DFT results

1. clean (0001) surface of ruthenium, reaction [C4H9S]* + Ru(acac)3 → acac* + [C4H9S]Ru(acac)2 (Ru(acac)3 = tris(acetylacetonato)ruthenium) at a full inhibitor layer of butanethiol (bound by BuSH → C4H9S* + ½ H2; 5.7 per nm²), less one molecule per cell,, 1.57 nm² supercell, gas pressure 10 Pa: transition-state theory on rev-vdW-DF2//r2SCAN+rVV10 (remark: not checked against measurements; a structure isn't fully relaxed; a surface atom is drawn up, over an unknown barrier; from a constrained structure, not a true saddle; the final products' energy is unknown; with estimated vibrations) log10 of the net rate per site in s⁻¹, ignoring competing reactions (150 °C) -76.8, log10 of the net rate per site in s⁻¹, ignoring competing reactions (250 °C) -63.6, log10 of the net rate per site in s⁻¹, ignoring competing reactions (350 °C) -54.5
2. bare W(110), MoO2Cl2 adsorbed on a full inhibitor layer of ethanol (bound by EtOH → C2H5O* + ½ H2; 6.7 per nm²), less one molecule per cell,, 1.48 nm² cell: rev-vdW-DF2//r2SCAN+rVV10 (remark: not checked against measurements; it binds more strongly between the inhibitors; the adsorbed precursor is ionized, so this holds only at about one per cell; the reference layer relaxed to a lower form) molecular adsorption energy (negative if bound) -0.71 eV
3. Si(100)-(2×1), with one H on each dimer atom, carrying the product of Si-H* + Mo(NMe2)4 → Si-Mo(NMe2)3* + HNMe2, reaction Mo(NMe2)3* + H2 → MoH(NMe2)2* + HNMe2, in-plane cell area 1.18 nm²: rev-vdW-DF2//r2SCAN+rVV10 (remark: not checked against measurements; the precursor's own reaction is doubtful) reaction energy (from the separated reactants to the adsorbed products) 0.24 eV, reaction energy (from the separated reactants to the separated products) 0.83 eV, desorption energy of the gaseous product 0.59 eV
4. bare CoSi2(111), ending in a Si-Co-Si trilayer, reaction MoCl5 → MoCl4* + Cl* at a full inhibitor layer of butanethiol (bound by BuSH → C4H9S* + H*; 3.6 per nm²), 1.10 nm² cell: rev-vdW-DF2//r2SCAN+rVV10 (remark: not checked against measurements; from a constrained structure, not a true saddle) transition-state energy (relative to the separated reactants) -1.15 eV, shift of the transition-state energy by the inhibitor (inhibited less uninhibited surface, each at its best site) 1.22 eV
5. clean TiN(100), inhibitor layer of benzaldehyde (bound by benzaldehyde → benzaldehyde*), in-plane cell area 1.78 nm²: rev-vdW-DF2//r2SCAN+rVV10 (remark: r2SCAN+rVV10 missed its lab check on layers' densities and losses; some of the full layer's molecules are radicals) saturation coverage (until sites run out or further molecules gain over 0.5 eV less than the first) 2.8 molecules per nm²
6. amorphous SiO2 with 4.1×10¹⁴ OH/cm², (cyclopentadienyl)tris(dimethylamido)hafnium adsorbed on a full inhibitor layer of (dimethylamino)dimethyl(octyl)silane (bound by SiMe2(nOct)(NMe2) + H* → SiC10H23* + C2H7N; 2.8 per nm²), 1.45 nm² supercell, gas pressure 10 Pa: transition-state theory on HSE06-D3(BJ)//r2SCAN+rVV10 (remark: not checked against measurements; one patch of a glass that a learned potential made; the slab has a lower form; with estimated vibrations) log10 of the equilibrium fractional coverage by the intact molecule, ignoring reactions (250 °C) -5.7
7. amorphous WO3 surface bearing 4.1 OH groups per square nanometer, a model of the native oxide on W metal, reaction Mo(PhEt)2 → C16H19Mo* + H* (by C-H scission; Mo(PhEt)2 = bis(ethylbenzene)molybdenum), in-plane cell area 1.46 nm²: optB88-vdW//r2SCAN+rVV10 (remark: r2SCAN+rVV10 missed its lab check on barriers; a lower path may exist; an electron probably moves on adsorption; one patch of a glass that a learned potential made; the adsorbed molecule is an ion) activation barrier (from the adsorbed state) 3.24 eV
8. amorphous HfO2 with 6.7×10¹⁴ OH/cm², reaction Hf(NMe2)4 → HfC8H24N4(H)* (in which the surface's O-H bond parts, with what it took from the surface in brackets; Hf(NMe2)4 = tetrakis(dimethylamido)hafnium) at a full inhibitor layer of 1,2-ethanedithiol (bound by ethanedithiol + OH* → C2H5S2* + H2O; 3.3 per nm²), in-plane cell area 1.19 nm²: rev-vdW-DF2//r2SCAN+rVV10 (remark: not checked against measurements; one patch of a glass that a learned potential made; other bonds change too) reaction energy (from the separated reactants to the adsorbed products) -1.13 eV
9. clean (110) surface of copper, reaction MoCl5 → MoCl5* (between the inhibitors) at a full inhibitor layer of butanethiol (bound by BuSH → C4H9S* + ½ H2; 5.6 per nm²), less one molecule per cell,, in-plane cell area 1.08 nm²: optB88-vdW//r2SCAN+rVV10 (remark: not checked against measurements; the inhibitors move aside, over an unknown barrier) reaction energy (from the separated reactants to the adsorbed products) -2.34 eV
10. clean (110) surface of molybdenum, reaction MoCl5 → MoCl4* + Cl* at a full inhibitor layer of phenylphosphonic acid (bound by PhPO3H2 → PC6H6O3* + ½ H2; 2.0 per nm²), 1.54 nm² supercell, gas pressure 10 Pa: transition-state theory on r2SCAN+rVV10 (remark: not checked against measurements; each molecule is taken to wait as the bound ion; from a constrained structure, not a true saddle; the inhibitors move aside, over an unknown barrier; with estimated vibrations) log10 of the reaction probability per collision (400 °C) 0.0
11. amorphous InGaZnO4 with 6.9 OH per nm², tetrakis(ethylmethylamido)hafnium adsorbed, 2.33 nm² cell: transition-state theory on optB88-vdW//r2SCAN+rVV10 (remark: not checked against measurements; includes a rearrangement of the surface; one patch of a glass that a learned potential made; the adsorbed molecule has a nearly broken bond; the slab has a lower form) Arrhenius activation energy of molecular desorption (250 °C) 2.60 eV, log10 of the rate constant of molecular desorption in s⁻¹ (150 °C) -8.6, log10 of the rate constant of molecular desorption in s⁻¹ (250 °C) -2.7, log10 of the rate constant of molecular desorption in s⁻¹ (350 °C) 1.3, log10 of the rate constant of molecular desorption in s⁻¹ (450 °C) 4.2
12. β-Si3N4(0001) surface terminated with 6.0 Si-H and 6.0 NH groups per nm², reaction Si-H* + HfCp(NMe2)3 → Si-Hf(C5H5)(NMe2)2* + HNMe2 (HfCp(NMe2)3 = (cyclopentadienyl)tris(dimethylamido)hafnium), 1.50 nm² supercell, gas pressure 10 Pa: transition-state theory on HSE06-D3(BJ)//r2SCAN+rVV10 (remark: r2SCAN+rVV10 missed its lab check on sticking probabilities; a lower path may exist; with estimated vibrations) log10 of the net rate per site in s⁻¹, ignoring competing reactions (150 °C) -19.7, log10 of the net rate per site in s⁻¹, ignoring competing reactions (250 °C) -17.0, log10 of the net rate per site in s⁻¹, ignoring competing reactions (350 °C) -15.1, log10 of the net rate per site in s⁻¹, ignoring competing reactions (450 °C) -13.8
13. model of the native oxide film on cobalt, wurtzite CoO(0001) with bridging OH at a surface density of 5.7 nm⁻², reaction Ru(tmm)(CO)3 → Ru(tmm)(CO)2* + CO (Ru(tmm)(CO)3 = tricarbonyl(trimethylenemethane)ruthenium) at a full inhibitor layer of aniline (bound by aniline + OH* → C6H6N* + H2O; 3.6 per nm²), in-plane cell area 1.40 nm²: HSE06-D3(BJ)//r2SCAN+rVV10 (remark: not checked against measurements; from a constrained structure, not a true saddle) transition-state energy (relative to the separated reactants) 1.92 eV, activation barrier (from the adsorbed state) 2.61 eV, shift of the transition-state energy by the inhibitor (inhibited less uninhibited surface, each at its best site) 0.74 eV
14. native oxide of molybdenum, modeled as amorphous MoO3 with 4.1 OH per nm², reaction [C6H6N]* + Ru(tmm)(CO)3 → [C6H6N]Ru(tmm)(CO)2* + CO (Ru(tmm)(CO)3 = tricarbonyl(trimethylenemethane)ruthenium) at a full inhibitor layer of aniline (bound by aniline + OH* → C6H6N* + H2O; 2.7 per nm²), less one molecule per cell,, in-plane cell area 1.46 nm²: rev-vdW-DF2//r2SCAN+rVV10 (remark: not checked against measurements; a structure isn't fully relaxed; from a constrained structure, not a true saddle; one patch of a glass that a learned potential made) transition-state energy (relative to the separated reactants) 1.60 eV, activation barrier (from the adsorbed state) 2.46 eV
15. clean (111) surface of platinum, reaction MoO2Cl2 → MoO2Cl* + Cl* at a full inhibitor layer of butylphosphonic acid (bound by BuPO3H2 → PC4H10O3* + ½ H2; 4.8 per nm²), in-plane cell area 1.67 nm²: rev-vdW-DF2//r2SCAN+rVV10 (remark: not checked against measurements; from a constrained structure, not a true saddle; the top may be a constrained point on the way into the layer) transition-state energy (relative to the separated reactants) 1.12 eV, shift of the transition-state energy by the inhibitor (inhibited less uninhibited surface, each at its best site) 2.21 eV
16. amorphous Al2O3 with 7.2×10¹⁴ OH/cm², reaction O-H* + MoO2(acac)2 → O-MoO2(acac)* + Hacac (MoO2(acac)2 = bis(acetylacetonato)dioxomolybdenum) at a full inhibitor layer of bis(dimethylamino)dimethylsilane (bound by SiMe2(NMe2)2 + H* → SiC4H12N* + C2H7N; 1.8 per nm²), in-plane cell area 1.11 nm²: ωB97M-V//r2SCAN+rVV10 (remark: not checked against measurements; one patch of a glass that a learned potential made; the slab has a lower form) reaction energy (from the separated reactants to the adsorbed products) -1.19 eV, reaction energy (from the separated reactants to the separated products) -0.54 eV